DFT results

1. Ga2Al5Sb7 (space group No. 160): optB88-vdW (remark: doubtful: it includes the strain energy of another functional's geometry) formation energy -0.2 eV/atom
2. europium orthotantalate (space group No. 15): SevenNet-0 (machine-learned potential) formation energy -2.9 eV/atom
3. C10H18Br2Sb4Te2Sn (space group No. 2): rVV10 formation energy 0.1 eV/atom
4. LaNi7O12 (space group Im-3): r2SCAN meta-GGA formation energy -1.4 eV/atom
5. Fe4Pt3Ni (space group No. 139): SevenNet-l3i5 (machine-learned potential) formation energy -0.2 eV/atom
6. PbCd3Se2S2 (space group No. 1), P1 atomic arrangement with 68% mixed pairs: rev-vdW-DF2 (remark: doubtful: it includes the strain energy of another functional's geometry) formation energy -0.6 eV/atom
7. CsAgBr2 (space group No. 129): DFT (PBEsol) formation energy -1.2 eV/atom
8. RhNiAgIr3 (space group No. 38): MACE-MPA-0 (machine-learned potential) formation energy 0.4 eV/atom
9. LiTaRuSi (space group F-43m): SG4 formation energy -0.5 eV/atom
10. HfTaNb2S8 (space group No. 12): HSE06+D3(BJ) (remark: doubtful: it includes the strain energy of another functional's geometry) formation energy -1.4 eV/atom
11. HfFeRhIn (space group No. 111): HSE06 hybrid DFT (remark: doubtful: it includes the strain energy of another functional's geometry) formation energy -0.4 eV/atom
12. Mn2AlPt (space group No. 123): DFT (PBEsol) (remark: not the ground state) formation energy -0.4 eV/atom
13. Sc3Cd2In (space group No. 123): PET-OMat-S (machine-learned potential) formation energy -0.4 eV/atom
14. Y2PdZn (space group P4/mmm): HSE06 hybrid DFT formation energy -0.7 eV/atom
15. YWN3 (space group No. 12): HSE06 hybrid DFT formation energy -1.0 eV/atom
16. Hg2Be3S4Se (space group No. 119): r2SCAN meta-GGA formation energy -0.7 eV/atom
17. MnRh5Ni2 (space group No. 139): r2SCAN meta-GGA formation energy -0.1 eV/atom
18. Ca6Ga2O (space group No. 225): DFT (PBEsol) formation energy -0.8 eV/atom
19. CoIrAgAl3 (space group No. 139): DFT (PBEsol) formation energy -0.5 eV/atom
20. AuBSe2 (space group No. 122): PBEsol+D3(BJ) formation energy 0.1 eV/atom
21. Mn2Pd4InP (space group No. 166): r2SCAN meta-GGA formation energy -0.5 eV/atom
22. KTlI2 (space group No. 166): DFT-LDA formation energy -1.3 eV/atom
23. AgAu3Ge (space group No. 15): r2SCAN meta-GGA formation energy 0.1 eV/atom
24. Zr8Ir5RhNi2 (space group No. 8): r2SCAN meta-GGA formation energy -0.8 eV/atom